{"compound": "rhombohedral Li₂AlB₄", "space_group": "R-3m, #166", "method": "r2SCAN", "mass density [g/cm^3]": 1.92, "cohesive energy of the solid [eV atom⁻¹]": 4.69, "density of states at the Fermi level [per eV per atom]": 0.174}
{"compound": "hexagonal NaNbO₂", "space_group": "P6₃/mmc, #194", "method": "r2SCAN", "mass density [g/cm^3]": 5.64, "formation energy ΔE_cp relative to the most competing phases [meV/atom]": -88, "cohesive energy of the solid [eV atom⁻¹]": 5.76}
{"compound": "Y6Ge17", "space_group": "P63/mcm", "method": "r2SCAN", "mass density [g/cm^3]": 5.77, "formation energy ΔE_cp relative to the most competing phases [meV/atom]": 123, "cohesive energy of the solid [eV atom⁻¹]": 4.36, "density of states at the Fermi level [per eV per atom]": 0.20}
{"compound": "tetragonal CuGa₃P₂S₂", "space_group": "P-4m2, #115", "method": "r2SCAN", "mass density [g/cm^3]": 4.26, "formation energy ΔE_cp relative to the most competing phases [meV/atom]": 15, "cohesive energy of the solid [eV atom⁻¹]": 3.74}
{"compound": "cubic ruthenium ditelluride", "space_group": "Pa-3, #205", "method": "r2SCAN+rVV10", "mass density [g/cm^3]": 8.96, "cohesive energy of the solid [eV atom⁻¹]": 4.31, "measured": "density = 9.066 g/cm³ (pyrite)"}
{"compound": "LiSr4B3N6", "space_group": "Im-3m", "method": "r2SCAN+rVV10", "mass density [g/cm^3]": 3.86, "formation energy ΔE_cp relative to the most competing phases [meV/atom]": -42, "cohesive energy of the solid [eV atom⁻¹]": 5.40, "measured": "density = 3.797 g/cm³ (cubic, X-ray density)"}
{"compound": "trigonal Tl₃Ba₇F₂₃", "space_group": "P-3, #147", "method": "r2SCAN", "mass density [g/cm^3]": 5.89, "cohesive energy of the solid [eV atom⁻¹]": 4.64}
{"compound": "hexagonal Os₂Ir₇B", "space_group": "P-6m2, #187", "method": "r2SCAN", "mass density [g/cm^3]": 21.46, "formation energy ΔE_cp relative to the most competing phases [meV/atom]": 57, "cohesive energy of the solid [eV atom⁻¹]": 7.20, "density of states at the Fermi level [per eV per atom]": 0.91}
{"compound": "orthorhombic ZnAlSbTe", "space_group": "P222₁, #17", "method": "r2SCAN", "mass density [g/cm^3]": 4.87, "cohesive energy of the solid [eV atom⁻¹]": 2.84}
{"compound": "tetragonal K₈Tl₃Ta₂O₆F₉", "space_group": "I4/mmm, #139", "method": "r2SCAN", "mass density [g/cm^3]": 5.10, "cohesive energy of the solid [eV atom⁻¹]": 4.60}
{"compound": "trigonal TmCu₃I₃Br₃", "space_group": "P-31m, #162", "method": "r2SCAN", "mass density [g/cm^3]": 5.24, "formation energy ΔE_cp relative to the most competing phases [meV/atom]": 10}
{"compound": "orthorhombic cesium tin chloride", "space_group": "Pna2₁, #33", "method": "r2SCAN+rVV10", "mass density [g/cm^3]": 3.54, "cohesive energy of the solid [eV atom⁻¹]": 3.35, "measured": "CsSnCl3 (monoclinic, P21/c): density = 3.45 g/cm³ (single crystal, directly measured density)"}
{"compound": "cubic Mg₂MoO₄", "space_group": "Fd-3m, #227", "method": "r2SCAN+U", "mass density [g/cm^3]": 4.46, "formation energy ΔE_cp relative to the most competing phases [meV/atom]": 112}
{"compound": "TlBa2ReO6", "space_group": "R-3", "method": "r2SCAN", "mass density [g/cm^3]": 7.46, "formation energy ΔE_cp relative to the most competing phases [meV/atom]": 32, "cohesive energy of the solid [eV atom⁻¹]": 5.32}
{"compound": "tetragonal HfNi₁₀ZnAl₈", "space_group": "I4/m, #87", "method": "r2SCAN", "mass density [g/cm^3]": 7.14, "formation energy ΔE_cp relative to the most competing phases [meV/atom]": 34, "cohesive energy of the solid [eV atom⁻¹]": 4.75, "density of states at the Fermi level [per eV per atom]": 0.39}
{"compound": "triclinic Ru₄Ir₆Sb₁₁Te₉", "space_group": "P1, #1", "method": "r2SCAN", "mass density [g/cm^3]": 9.93, "formation energy ΔE_cp relative to the most competing phases [meV/atom]": 64, "cohesive energy of the solid [eV atom⁻¹]": 4.25, "density of states at the Fermi level [per eV per atom]": 0.15}